Simulation summary

Compound & Symmetry & System & Functional & Remark & Result \\
\hline
B3 AlAs & - & silicon–tellurium defect pair (Si(Al)–Te(As)), charge 0, C3v symmetry, local vibrational mode: the highest of 3, 2-fold degenerate, in a phonon gap & RPBE at r²SCAN's lattice & its lab check passed, but had no case like this & harmonic frequency calculated in the 64-atom host supercell with one k-point 325 1/cm \\
α-cristobalite SiO2(101) with 4.9 single silanols per nm² & - & band of the symmetric Ir-C stretch of CH bonded to two C and Ir (mixed with the skeletal bend at CH bonded to two C and Ir; one mode per cell) at the reacting site after the step O-H* + Ir(EtCp)(cod) → O-Ir(cod)* + EtCpH (cod = 1,5-cyclooctadiene), 1.6 nm² cell & r²SCAN+rVV10 & such values missed their lab check in r2SCAN+rVV10; the product may have lower forms & harmonic vibrational wavenumber ν̃ 561 1/cm; vibrational wavenumber in the harmonic approximation with hydrogen exchanged for deuterium 525 1/cm \\
HfO2 & Pca2_1 & magnesium–nitrogen defect pair (Mg(Hf)–N(O)), charge +3, at a 3-fold site of O, C1 symmetry, local vibrational mode: the 2nd highest of 3, an asymmetric O-N-O stretch & RPBE at r²SCAN's lattice & its lab check passed, but had no case like this & ω_harm 1188 1/cm \\
amorphous InGaZnO4 with 6.9 OH per nm² & - & band of the bend of OH bonded to Ga (mixed with the bend of OH bonded to Ga and Hf; the lower in wavenumber of 2 such; one mode per cell) at the reacting site after the step O-HfCl3* + H2O → O-HfCl2(OH)* + HCl (earlier: HfCl4 binds at O-H and loses Cl as HCl), 1.2 nm² cell & rev-vdW-DF2 & such values missed their lab check in r2SCAN+rVV10; one small patch, and a learned potential made the glass; other bonds also changed, which the equation doesn't show; the product may have lower forms & harmonic vibrational wavenumber ν̃ 834 1/cm \\
bare Rh(111) & - & band of the skeletal bend at CH bonded to two C and Rh (the 2nd highest in wavenumber of 3 such; 2 modes per cell) at the reacting site before the step C5H5* + H* → CpH (earlier: CpH dissociates at a bond to H), 1.0 nm² cell & rev-vdW-DF2 & such values missed their lab check in r2SCAN+rVV10 & intensity-weighted centroid of the harmonic frequencies 586 1/cm \\
rhombohedral LaAlO3 & R-3c & N on O's site next to interstitial H, charge 0, C1 symmetry, local vibrational mode: the 2nd highest of 2, a bend or wag of H across its bond to N & HSE06 at r²SCAN's lattice & - & ω_harm 1036 1/cm \\
Si0.5Ge0.5(100) with OH on the Si atom and H on the Ge atom of every dimer, alternating sides along the row & - & band of the Ge-H stretch of GeH bonded to Ge and two Si (one mode per cell) at the reacting site after the step O-H* + Hf(NMe2)4 → O-Hf(NMe2)3* + HNMe2, in-plane cell area of 1.2 nm² & DFT-PBEsol & one random arrangement of the alloy; the product may have lower forms & harmonic vibrational wavenumber ν̃ 1951 1/cm \\
wurtzite GaN & P6_3mc & manganese–phosphorus defect pair (Mn(Ga)–P(N)), charge +2, C3v symmetry, local vibrational mode: the 2nd highest of 2, 2-fold degenerate, in a phonon gap & DFT (r2SCAN) & its lab check passed, but had no case like this & ω_harm 420 1/cm \\
4H-SiC & - & magnesium–titanium defect pair (Mg(Si)–Ti(Si)), 4H polytype, charge 0, C1 symmetry, local vibrational mode: the highest of 4, mostly of atoms other than the defect's Mg, in a phonon gap & DFT (r2SCAN) & its lab check passed, but had no case like this; the ground state's spin is unsure & ω_harm 688 1/cm; harmonic vibrational wavenumber after ²⁴Mg → ²⁶Mg substitution of the defect Mg atom 685 1/cm; ω_harm (one ¹²C → ¹³C, 2.05 Å from defect Mg) 672 1/cm \\
α-SnO & P4/nmm & interstitial H next to interstitial H, charge 0, C4v symmetry, local vibrational mode: the 3rd highest of 3, mainly a rattling of the whole H2 molecule, 2-fold degenerate & PBEsol at r²SCAN's lattice & - & ω_harm 554 1/cm \\
(10-10) surface of β-Si3N4 bearing 4.5 NH2 and 4.5 NH per square nanometer & - & band of the antisymmetric N-H stretch of hydrogen-bonded NH2 bonded to Si (2 modes per cell) at the reacting site before the step N-H* + SiMe3(NMe2) → N-SiMe3* + HNMe2, in-plane cell area of 1.3 nm² & DFT-PBEsol & such values missed their lab check in r2SCAN+rVV10 & intensity-weighted centroid of the harmonic frequencies 3439 1/cm \\
Ru(0001), with a quarter layer of O in hcp hollows (2×2) & - & band of the symmetric Ru-C stretch of CH2 bonded to C and two Ru (mixed with the skeletal bend at CH2 bonded to C and two Ru; one mode per cell) at the reacting site after the step ZnEt2 → ZnEt* + Et*, 1.0 nm² cell & rev-vdW-DF2 & such values missed their lab check in r2SCAN+rVV10; the product may have lower forms & harmonic vibrational wavenumber ν̃ 379 1/cm \\